Calculated properties

- SiGe(110) (F-43m)/Ge(110) (Fd-3m): r²SCAN+rVV10 (remark: not checked against measurements) valence band discontinuity ΔE_v (positive if higher in SiGe) -0.39 eV, conduction band discontinuity ΔE_c (positive if higher in SiGe) -0.08 eV
- PrScO3(100) (Pnma)/HgCdTe2(100) (P-4m2) [zincblende (110)]: r²SCAN+rVV10 with HSE06 band edges (remark: 4f levels left out) valence band discontinuity ΔE_v (positive if higher in PrScO3) -2.34 eV, conduction band discontinuity ΔE_c (positive if higher in PrScO3) 3.29 eV
- AlGaAs2(112) (P-4m2) [zincblende (110)]/AgInS2(110) (I-42d), lattice match 2: r²SCAN+rVV10 with dielectric-dependent hybrid r²SCAN band edges (remark: not checked against measurements) valence band discontinuity ΔE_v (positive if higher in AlGaAs2) 0.76 eV, conduction band discontinuity ΔE_c (positive if higher in AlGaAs2) 0.85 eV
- In4Se3(010) (Pnnm)/SiSe2(010) (Ibam): r²SCAN+rVV10 with HSE06 band edges valence band discontinuity ΔE_v (positive if higher in In4Se3) 1.59 eV, conduction band discontinuity ΔE_c (positive if higher in In4Se3) -0.44 eV
- Ca2Si(001) (Pnma)/MgSe(100) (Fm-3m): r²SCAN+rVV10 with HSE06 band edges valence band discontinuity ΔE_v (positive if higher in Ca2Si) 1.97 eV, conduction band discontinuity ΔE_c (positive if higher in Ca2Si) 0.11 eV
- Cs2S3(010) (Cmc21)/Cu2ZnGeSe4(001) (I-42m): r²SCAN+rVV10 with HSE06 band edges valence band discontinuity ΔE_v (positive if higher in Cs2S3) 0.04 eV, conduction band discontinuity ΔE_c (positive if higher in Cs2S3) 1.66 eV
- KNdS2(10-14) (R-3m)/AlF3(11-20) (R-3c): r²SCAN+rVV10 with HSE06 band edges (remark: 4f levels left out) valence band discontinuity ΔE_v (positive if higher in KNdS2) 6.05 eV, conduction band discontinuity ΔE_c (positive if higher in KNdS2) -1.63 eV
- P-4m2 InGaAs2(100) [zincblende (110)] on I-42d SiO2(100): r²SCAN+rVV10 with HSE06 band edges valence band discontinuity ΔE_v (positive if higher in InGaAs2) 4.50 eV, conduction band discontinuity ΔE_c (positive if higher in InGaAs2) -2.77 eV
- ZnGeP2(110) (I-42d)/ZnSiAs2(110) (I-42d): r²SCAN+rVV10 with HSE06 band edges (remark: not checked against measurements) valence band discontinuity ΔE_v (positive if higher in ZnGeP2) -0.25 eV, conduction band discontinuity ΔE_c (positive if higher in ZnGeP2) -0.08 eV
- XeF2(101) (I4/mmm)/InF3(01-12) (R-3c): r²SCAN+rVV10 with HSE06 band edges valence band discontinuity ΔE_v (positive if higher in XeF2) 2.34 eV, conduction band discontinuity ΔE_c (positive if higher in XeF2) -0.22 eV
- Pm-3m SrTiO3(110) on F-43m ScAuSn(110): r²SCAN+rVV10 with HSE06 band edges valence band discontinuity ΔE_v (positive if higher in SrTiO3) -3.39 eV, conduction band discontinuity ΔE_c (positive if higher in SrTiO3) -0.21 eV
- AgAlSe2(103) (I-42d)/AgAlS2(103) (I-42d): HSE06 hybrid DFT (remark: not checked against measurements) valence band discontinuity ΔE_v (positive if higher in AgAlSe2) 0.58 eV, conduction band discontinuity ΔE_c (positive if higher in AgAlSe2) -0.30 eV
- ZnTe(110) (F-43m)/SrNb2O6(010) (P21/c): r²SCAN+rVV10 with HSE06 band edges valence band discontinuity ΔE_v (positive if higher in ZnTe) 3.18 eV, conduction band discontinuity ΔE_c (positive if higher in ZnTe) 0.71 eV
- I-42d CuInSe2(103) on I-42d CuGaTe2(103), fit 2: HSE06 hybrid DFT (remark: not checked against measurements) valence band discontinuity ΔE_v (positive if higher in CuInSe2) -0.48 eV, conduction band discontinuity ΔE_c (positive if higher in CuInSe2) -0.95 eV
- PdF4(110) (Fdd2)/SnSe2(0001) (P-3m1): r²SCAN+rVV10 with HSE06 band edges valence band discontinuity ΔE_v (positive if higher in PdF4) -1.67 eV, conduction band discontinuity ΔE_c (positive if higher in PdF4) 0.02 eV
- ZnTe(110) (F-43m)/CdS(110) (F-43m): r²SCAN+rVV10 with dielectric-dependent hybrid r²SCAN band edges valence band discontinuity ΔE_v (positive if higher in ZnTe) 1.45 eV
- AgAuF4(101) (I4/mcm)/Se(10-10) (P3121): r²SCAN+rVV10 with HSE06 band edges valence band discontinuity ΔE_v (positive if higher in AgAuF4) -1.68 eV, conduction band discontinuity ΔE_c (positive if higher in AgAuF4) -0.96 eV
- P42/mnm MgF2(110) on Cmcm InVO4(010): r²SCAN+rVV10 with HSE06 band edges valence band discontinuity ΔE_v (positive if higher in MgF2) -0.32 eV, conduction band discontinuity ΔE_c (positive if higher in MgF2) 4.66 eV
- CuBS2(101) (I-42d)/BaMoO4(101) (I41/a): r²SCAN+rVV10 with HSE06 band edges valence band discontinuity ΔE_v (positive if higher in CuBS2) 2.83 eV, conduction band discontinuity ΔE_c (positive if higher in CuBS2) 0.04 eV
- F-43m CdS(100) on Pnma Sb2S3(100): r²SCAN+rVV10 with HSE06 band edges valence band discontinuity ΔE_v (positive if higher in CdS) 0.15 eV, conduction band discontinuity ΔE_c (positive if higher in CdS) 0.47 eV
- ScPtSb(110) (F-43m)/BN(0001) (P63/mmc): r²SCAN+rVV10 with HSE06 band edges valence band discontinuity ΔE_v (positive if higher in ScPtSb) 3.18 eV, conduction band discontinuity ΔE_c (positive if higher in ScPtSb) -1.56 eV
- BaNiF6(11-20) (R-3m)/MgF2(100) (P42/mnm): r²SCAN+rVV10 with HSE06 band edges valence band discontinuity ΔE_v (positive if higher in BaNiF6) 0.19 eV, conduction band discontinuity ΔE_c (positive if higher in BaNiF6) -5.46 eV
- AlInP2(100) (P-4m2) [zincblende (110)]/GaAs(110) (F-43m): HSE06 hybrid DFT (remark: not checked against measurements) valence band discontinuity ΔE_v (positive if higher in AlInP2) -0.63 eV, conduction band discontinuity ΔE_c (positive if higher in AlInP2) 0.22 eV [measured: the interface of GaAs with In0.5Al0.5P: valence band offset = 0.62 eV (GaAs's edge is the higher), conduction band offset = 0.31 eV (In0.5Al0.5P's edge is the higher)]
- HfO2(010) (Pbca)/ZrO2(001) (P42/nmc): r²SCAN+rVV10 with HSE06 band edges valence band discontinuity ΔE_v (positive if higher in HfO2) 0.23 eV, conduction band discontinuity ΔE_c (positive if higher in HfO2) 0.54 eV